| Formula | Symmetry | System | Method | Result |
|---|---|---|---|---|
| Bi4InTe7 (bismuth indium telluride) | P-3m1, no. 164 | (0001) surface | RPBE | RPBE Ead(CO) -0.01 eV |
| cubic perovskite CrO3Sr | Pm-3m, no. 221 | neutral O vacancy defect | r²SCAN | net moment change per monovacancy (ΔM_vac) 1.01 μB |